First-principles data

orthorhombic ZrNiBi (Pmma, No. 51) | r²SCAN+rVV10 | N(EF) including spin-orbit coupling 0.51 per eV per atom
monoclinic CuNiZrTe3 (C2/m, No. 12) | DFT-r2SCAN | N(EF) including spin-orbit coupling 0.39 per eV per atom
Ta2PtAl3 (R-3m) | DFT-r2SCAN | N(EF) including spin-orbit coupling 0.42 per eV per atom | E_coh (SOC) 5.83 eV atom⁻¹
hexagonal Sc3SnN2 (P6_3/mmc, No. 194) | DFT-r2SCAN | N(EF) including spin-orbit coupling 0.21 per eV per atom
triclinic Sr4Bi11 (P-1, No. 2) | r²SCAN+rVV10 | N(EF) including spin-orbit coupling 0.55 per eV per atom
MgZrNiPt (F-43m) | DFT-r2SCAN | N(EF) including spin-orbit coupling 0.44 per eV per atom | E_coh (SOC) 4.94 eV atom⁻¹
tetragonal ZrAu2Al2 (P4/nmm, No. 129) | DFT-r2SCAN | N(EF) including spin-orbit coupling 0.37 per eV per atom
MgIn14Sn (Amm2) | DFT-r2SCAN | N(EF) including spin-orbit coupling 0.41 per eV per atom
tetragonal TaCoNi6 (P4/mmm, No. 123) | DFT-r2SCAN | N(EF) including spin-orbit coupling 0.74 per eV per atom | E_coh (SOC) 5.07 eV atom⁻¹
hexagonal Nb4C2SbS (P-6m2, No. 187) | DFT-r2SCAN | N(EF) including spin-orbit coupling 0.45 per eV per atom
orthorhombic Y6SnSe4 (Cmcm, No. 63) | r²SCAN+rVV10 | N(EF) including spin-orbit coupling 0.58 per eV per atom
tetragonal Nb2W (I4/mmm, No. 139) | DFT-r2SCAN | N(EF) including spin-orbit coupling 0.96 per eV per atom | E_coh (SOC) 6.78 eV atom⁻¹